DFT results

HSE06 hybrid DFT run on ordered PbS0.2Se0.4Te0.4 (R-3m), R-3m ordered phase, 43% dissimilar pairs (remark: doubtful: it includes the strain energy of another functional's geometry) finished: total energy with respect to the R-3m configuration with 29% unlike-atom pairs = 0.686 meV atom⁻¹